Computed values

| compound | symmetry | system | theory | remark | result | expt. |
|---|---|---|---|---|---|---|
| reaction SiCH3* → CH3* + Si* on Ru/Si-terminated CsCl-type RuSi(110) | - | - | harmonic transition-state theory on rev-vdW-DF2 | this method missed its lab check on barriers | log10 of the forward rate constant in s⁻¹ (200 °C) -3.1; log10 of the forward rate constant in s⁻¹ (300 °C) -0.5; log10 of the forward rate constant in s⁻¹ (400 °C) 1.4; log10 of the backward rate constant in s⁻¹ (300 °C, per site at unit coverages) 8.1 | - |
| amorphous Si3N4 with 4.3×10¹⁴ cm⁻² NH2 and 4.3×10¹⁴ cm⁻² NH | - | reaction CF3COOH → O2CCF3* + H* (opening one of the surface's Si-N bonds), in-plane cell area 1.16 nm², pressure of the gas 10 Pa | transition-state theory on HSE06-D3(BJ)//r²SCAN+rVV10 | r2SCAN+rVV10 missed its lab check on sticking probabilities; its edge-sharing tetrahedra may be unusually reactive; one patch of a glass that a learned potential made; the product can fall back, so it assumes a further step that takes 1 s; the slab has a lower form; with estimated vibrations | log10 of the net rate per site in s⁻¹, ignoring competing reactions (150 °C) 2.0; log10 of the net rate per site in s⁻¹, ignoring competing reactions (250 °C) -1.0; log10 of the net rate per site in s⁻¹, ignoring competing reactions (350 °C) -3.0; log10 of the net rate per site in s⁻¹, ignoring competing reactions (450 °C) -4.5 | - |
| Rh | Fm-3m | (301) surface, unreconstructed, vicinal to (100) | LDA on rescaled PBEsol geometries | not checked against measurements | work function 5.09 eV | Rh (fcc, Fm-3m): work function 4.98 eV (298 K) |
| amorphous MoO3 with 4.1 OH per nm² (a model of molybdenum's native oxide) | - | MoO2Cl2 adsorbed on a full inhibitor layer of (dimethylamino)trimethylsilane (bound by SiMe3(NMe2) + H* → SiC3H9* + C2H7N; 2.7 per nm²), 1.46 nm² cell | rev-vdW-DF2//r²SCAN+rVV10 | not checked against measurements; a surface atom is drawn up, over an unknown barrier; one patch of a glass that a learned potential made | molecular adsorption energy (negative if bound) -0.28 eV | - |
| gas-phase insertion reaction of SiH2 with CoCl2 giving Co(SiH2Cl)Cl | - | - | PW6B95-D3(BJ)//ωB97X-D3(BJ) | the same calculation in ωB97M-V missed its lab check on transition metals' reaction enthalpies; the bond is only partly broken in the product | reaction enthalpy at 298 K -187.1 kJ/mol | - |
| zinc-blende boron nitride | - | Cu atom occupying a B lattice site, in its lowest form at each charge | r²SCAN | not checked against measurements | isotropic principal value of the elastic dipole (positive if it expands the crystal) (charge -2, Fermi level at the valence band top) 25.0 eV | - |
| vacuum-separated Hf0.5Zr0.5O2 (010) slab containing 6 cation planes and constructed from the non-centrosymmetric orthorhombic structure (space group Pca2_1) | - | polar axis along c, alternating Hf and Zr planes, 3 H2O adsorbed per 27 Å² surface cell on each side | one-shot HSE06 on r²SCAN+rVV10 orbitals and geometries | not checked against measurements; some molecules are loosely bound and turn easily; sensitive to the arrangement of H; the k-mesh can miss a band edge | ionisation energy (mean of both faces) 7.12 eV; electron affinity (mean of both faces) 1.27 eV; calculated band gap (counting any surface states) 5.85 eV | - |
| Hf0.5Zr0.5O2 (Pbcn, SG 60) with bismuth at 12.5% of cation sites, charge neutrality being kept by oxygen vacancies at 3.12% of oxygen sites | - | zero pressure, one Hf14Zr14Bi4O62 SQS | GGA-PBEsol | not checked against measurements | energy relative to the polar Pca21 phase 52.8 meV per formula unit | - |